DFT results

Task: estimate the PBE+rVV10L result for a (010)-oriented lutetium orthotantalate surface (Pc) (slab thickness = 15.1 Å).
Answer: conduction band minimum below the vacuum level 3.55 eV

Task: estimate the GGA-PBEsol result for the (100) surface of HfO2 (Pca21) (7.8 Å film).
Answer: conduction band minimum below the vacuum level 3.10 eV
In experiments on HfO2 (phase not stated), the electron affinity is 2.5 eV.

Q: What does GGA-PBEsol give for the (11-20) surface of Cs4RhCuC4 (P-3m1) (11.2 Å film)?
A: The conduction band minimum below the vacuum level is 1.19 eV.

Task: estimate the GGA-PBE result for a (11-20)-oriented zinc germanium diarsenide surface (R3m) (slab thickness = 8.0 Å).
Answer: conduction band minimum below the vacuum level 4.62 eV
Experiment gives ZnGeAs2 (chalcopyrite, I-42d) an electron affinity of 4.2 eV.

Q: What does HSE06@PBE give for a (0001)-oriented surface of quartz (silicon(IV) oxide) (P3<sub>1</sub>21) (slab thickness = 5.5 Å)?
A: The conduction band minimum below the vacuum level is 4.32 eV.
In the lab, SiO2 (phase not stated) shows an electron affinity of 0.9 eV.

Q: What does PBE0@PBE give for a (100)-oriented CdSn<sub>2</sub>O<sub>3</sub> surface (C2/m) (slab thickness = 4.6 Å)?
A: The conduction band minimum below the vacuum level is 2.92 eV.

Task: estimate the WC result for a (100)-oriented Si<sub>2</sub>CGe surface (Pmn2<sub>1</sub>) (slab thickness = 8.6 Å).
Answer: conduction band minimum below the vacuum level 4.36 eV

Q: What does DFT-LDA give for a (11-20)-oriented Ca<sub>3</sub>S<sub>2</sub>Se surface (P-6m2) (slab thickness = 4.0 Å)?
A: The conduction band minimum below the vacuum level is 2.82 eV.

Q: What does PBE+D3 give for a (10-10)-oriented aluminium nitride surface (slab thickness = 16.2 Å)?
A: The conduction band minimum below the vacuum level is 2.75 eV.
When AlN (wurtzite, P63mc) is measured, the electron affinity is 1.9 eV (298 K).

Q: What does HSE give for a freestanding sheet of ordered Zr<sub>0.5</sub>Ti<sub>0.5</sub>SnS<sub>4</sub>?
A: The conduction band minimum below the vacuum level is 6.15 eV.

Q: What does GGA-PBE give for a (110)-oriented B2 caesium iodide surface (slab thickness = 9.6 Å)?
A: The conduction band minimum below the vacuum level is 1.48 eV.
Experimentally, CsI (Pm-3m) has an electron affinity of 0.1 eV.

Q: What does WC give for a freestanding sheet of 1T-hafnium(IV) selenide (P-3m1) (2 layers thick)?
A: The conduction band minimum below the vacuum level is 5.11 eV.

Q: What does GGA-PBE give for a freestanding sheet of Ge<sub>6</sub>As<sub>5</sub>P (remark: doubtful)?
A: The conduction band minimum below the vacuum level is 3.80 eV.

Task: estimate the GGA-PBEsol result for a (001)-oriented monoclinic wolframite scandium orthoniobate surface (slab thickness = 5.1 Å).
Answer: conduction band minimum below the vacuum level 4.07 eV

Q: What does BLYP give for a (100) slab of zirconium(IV) oxide (approx. thickness 9 Å, Ti instead of the outermost Zr)?
A: The conduction band minimum below the vacuum level is 4.22 eV.

Q: What does HSE give for a (110)-oriented chalcopyrite CGSe surface (I-42d) (slab thickness = 4.0 Å)?
A: The conduction band minimum below the vacuum level is 3.44 eV.
Experiment gives CuGaSe2 (I-42d) an electron affinity of 4 eV.

Q: What does PBE+D3(BJ) give for a freestanding sheet of TiSSe (P6<sub>3</sub>mc) (3 layers thick) (remark: doubtful)?
A: The conduction band minimum below the vacuum level is 5.94 eV.

Task: estimate the GGA-PBE result for a (11-20)-oriented ordered CdSe<sub>0.5</sub>Te<sub>0.5</sub> surface (P3m1) (slab thickness = 6.8 Å).
Answer: conduction band minimum below the vacuum level 3.96 eV

Q: What does HSEsol give for a (100) slab of titanium(IV) oxide (approx. thickness 12 Å, Se instead of the outermost O)?
A: The conduction band minimum below the vacuum level is 4.96 eV.

Task: estimate the optB88-vdW result for a (100)-oriented LaZnSbO surface (P4/nmm) (slab thickness = 8.4 Å).
Answer: conduction band minimum below the vacuum level 2.33 eV

Task: estimate the r2SCAN+D3(BJ) result for a freestanding sheet of CdPSe<sub>3</sub> (R-3) (1L nanosheet) (remark: doubtful).
Answer: conduction band minimum below the vacuum level 4.00 eV

Task: estimate the GGA-PBEsol result for a (110)-oriented sodium metaantimonite surface (C2/c) (slab thickness = 9.2 Å).
Answer: conduction band minimum below the vacuum level 2.30 eV

Q: What does PBEsol+D3(BJ) give for a sheet of AlBr3 (C2/m) (3 layers)?
A: The conduction band minimum below the vacuum level is 2.84 eV.

Task: estimate the vdW-DF-cx result for the (11-20) surface of AgCuAl2O4 (P-6m2) (7.3 Å film).
Answer: conduction band minimum below the vacuum level 3.71 eV

Task: estimate the r2SCAN+rVV10 result for a freestanding sheet of 2H-plumbous iodide (3 layers thick).
Answer: conduction band minimum below the vacuum level 3.80 eV

Task: estimate the RPBE+D3 result for the (010) surface of In3P2Sb (Imm2) (19.4 Å film).
Answer: conduction band minimum below the vacuum level 4.03 eV

Q: What does HSE06@PBE give for a (110) film of CdTe (about 9 Å thick)?
A: The conduction band minimum below the vacuum level is 3.53 eV.

Q: What does GGA-PBEsol give for a (100)-oriented BaScO<sub>2</sub>I surface (Cmcm) (slab thickness = 9.1 Å)?
A: The conduction band minimum below the vacuum level is 4.05 eV.

Q: What does r²SCAN give for a freestanding sheet of anhydrous lithium hydroxide?
A: The conduction band minimum below the vacuum level is 0.73 eV.

Task: estimate the HSE06@PBE result for a (11-20)-oriented wurtzite indium monophosphide surface (slab thickness = 8.4 Å).
Answer: conduction band minimum below the vacuum level 3.65 eV
Measurements on InP (cubic, F-43m) find an electron affinity of 4.38 eV.

Task: estimate the vdW-DF-C09 result for a freestanding sheet of Sb<sub>2</sub>SeTe<sub>2</sub> (R3m) (1L nanosheet) (remark: doubtful).
Answer: conduction band minimum below the vacuum level 4.83 eV

Task: estimate the HSE06@PBE result for a (100)-oriented ordered AlP<sub>0.2</sub>As<sub>0.8</sub> surface (Imm2) (slab thickness = 8.0 Å).
Answer: conduction band minimum below the vacuum level 3.93 eV